First-principles data

Calculations on the etch step (*O)2SiF2 + PF5(g) → (*O)SiF3 + *OPF4 (PF5 breaking the Si-O back bond) on (0001) face of alpha-quartz SiO$_{2}$ bearing 9.7 geminal silanols per square nanometer (1.44 nm² cell) with transition-state theory on RPBE//r2SCAN+rVV10 (remark: r2SCAN+rVV10 missed its lab check on barriers) yield a log10(r/s⁻¹) for barrier crossing per vacant site from the gas at 1 Torr and 25 °C of -76.0, a log10(r/s⁻¹) for barrier crossing per vacant site from the gas at 1 Torr and 250 °C of -43.8 and a log10(r/s⁻¹) for barrier crossing per vacant site from the gas at 1 Torr and 600 °C of -26.4.
Calculations on gaseous CoFCl⁻ (triplet, anion of: chlorofluorocobalt) with ωB97X-D3(BJ) yield an interatomic distance d(Co-F) of 1.826 Å, an interatomic distance d(Co-Cl) of 2.174 Å and a ∠Cl–Co–F of 180 degrees.
Calculations on interstitial hydrogen in amorphous indium gallium oxide (In:Ga = 1:2) (mean over 5 sites with 2 In around the site) with HSE06 (remark: a learned potential made the glass; not checked against measurements; in r2SCAN it would probably ionise first at some sites; a larger cell would probably lower r2SCAN's barrier at most sites) yield a lowest saddle-point energy relative to the metal-bound H state for a single hop to a hydroxyl, q = -1 of 1.06 eV.
With TASK on r2SCAN geometries, we obtain for germanium (space group Fd-3m) substitutionally doped with indium to 8.1×10²⁰ atoms/cm³ (1.85 atomic percent) (periodic array of neutral dopants, at the undoped r2SCAN lattice, no spin-orbit coupling, conduction band edge taken at L) (remark: not checked against measurements) a Fermi level depth below the valence band maximum (undoped host, rigid-band approximation, same hole concentration) of 0.401 eV and a rigid-band DOS at E$_{F}$ of the host at the same p-type carrier concentration of 3.4e+21 per eV per cm³.
With binary-encounter-Bethe (BEB) theory on Hartree-Fock orbitals with an ωB97M-V threshold, we obtain for gaseous Mo(iPr)Cl5 (name: pentachloro(isopropyl)molybdenum) (remark: not checked against measurements; Hartree-Fock's electronic state may differ from DFT's) a k$_{iz}$ (Maxwellian, T$_{e}$ = 2 eV) of 4.7e-16 m³/s, a k$_{iz}$ (Maxwellian, T$_{e}$ = 3 eV) of 4.4e-15 m³/s, a k$_{iz}$ (Maxwellian, T$_{e}$ = 5 eV) of 3.2e-14 m³/s and a k$_{iz}$ (Maxwellian, T$_{e}$ = 10 eV) of 1.8e-13 m³/s.
Calculations on the reaction Si-N + H2O → Si-OH + H-N of one molecule with one Si-N bond in Si$_{52}$N$_{56}$H$_{16}$ supercell representing Si-rich amorphous SiN:H with 13 at% H (at one 1.75 Å bond picked for a low transition state, with the attacked Si bonded to 3 N and 1 Si, and the leaving N to 1 H and 2 Si at angles of 109° and 123° to the bond, before the molecule comes) with r2SCAN+rVV10 (remark: the glass is a bond-switching model) yield an atoms-in-molecules (AIM) charge on the Si undergoing attack of 2.72 e and a Bader charge of the leaving nitrogen of -1.97 e.
With rev-vdW-DF2, we obtain for an adlayer of atomic I on Al-terminated γ-TiAl(110) (1.37 nm² cell) (remark: not checked against measurements; the surface itself rearranges) a mean reaction energy per adsorbate for forming the adlayer from I2(g), at 4.4 nm⁻² of -1.49 eV, a mean reaction energy per adsorbate for forming the adlayer from I2(g), at 5.1 nm⁻² of -1.48 eV, a mean reaction energy per adsorbate for forming the adlayer from I2(g), at 6.6 nm⁻² of -1.49 eV and a mean reaction energy per adsorbate for forming the adlayer from I2(g), at 7.3 nm⁻² of -1.42 eV.
Calculations on the ion-pair process e⁻ + MnCl(CO) → [MnCl]⁻ + [CO]⁺ + e⁻ (gas phase) with CCSD(T)//ωB97X-D3(BJ) (remark: not checked against measurements; spin-contaminated) yield a minimum energy thermochemically required for the reaction at 0 K of 12.97 eV.
Calculations on thermal ALD of NiSi$_{2}$ on Si-terminated NiSi$_{2}$(111) using Ni(acac)2 followed by SiH$_{2}$Cl$_{2}$ (doses: 10 Pa for 2 s then 100 Pa for 10 s, with 5 s purges, acac: acetylacetonate) with a mean-field microkinetic model on r2SCAN+rVV10//rev-vdW-DF2 (worse than guessing on published processes) (remark: this model missed its lab check; the model has no sink for the precursor's carbon, so any that stays limits growth; saturation is unsure, as dense layers rebuild the surface; no growth of NiSi2, with solid SiO2 favoured; that may be false, as this functional puts deposition too far uphill) yield a net GPC (Ni, 100 °C) of 0.00 atoms/nm² and a net GPC (Si, 100 °C) of 0.00 atoms/nm².
With r2SCAN, we obtain for a Ga atom (bonded to 4 O; 3.92 Å from the defect) at an O vacancy holding one H (charge -1; as H on metal; the missing O was bonded to 1 Ga and 3 Zn; nearest metals Zn at 2.0 Å, Ga at 2.2 Å, Zn at 2.5 Å, Zn at 2.5 Å and Zn at 2.7 Å) in amorphous InGaZnO4 of low density (5.53 g/cm³) (remark: not checked against measurements; a learned potential made the glass; it may ionize in a larger cell; metals trap two of the electrons, and in HSE06 such forms are almost never as stable as charge +1; without the cell's charged background, about 0.2 eV higher per unit of positive charge; with the core hole its sign may differ) a ΔE$_{B}$(Ga 1s, initial state) with respect to the pristine-film Ga average of 0.26 eV and a Ga 1s binding energy shift in the initial-state approximation, relative to the same atom without the defect of 0.13 eV.
With harmonic transition-state theory on rev-vdW-DF2, we obtain for the dissociation of SiClN(C(CH$_{3}$)(NCH$_{3}$))(CH$_{3}$)* into Me-amd* and SiCl* on the Si-terminated IrSi(011) surface (axes b < a < c) (Me-amd: N,N'-dimethylacetamidinate) (remark: this method missed its lab check on barriers) a log10(k$_{f}$/s⁻¹) at 200 °C of 2.4, a log10(k$_{f}$/s⁻¹) at 300 °C of 4.1, a log10(k$_{f}$/s⁻¹) at 400 °C of 5.3 and a log10 of the reverse rate coefficient in s⁻¹ per surface site at 300 °C, for unit coverages of the reacting species of 8.0.
Calculations on P42/nmc-phase HfO$_{2}$ whose cation sites are 6.25% Gd and whose O sites are 1.56% vacant, the vacancies compensating the dopant (clamped to the polar phase's (111) plane at +3% biaxial strain, in its own lowest orientation, one quasi-random Hf30Gd2O63 cell) with LDA (remark: not checked against measurements; the tetragonal cell is distorted, and is tetragonal only on average) yield a shortest axis of the pseudocubic unit cell of 5.073 Å, an intermediate pseudocubic lattice parameter of 5.083 Å and a largest pseudocubic lattice parameter of 5.171 Å.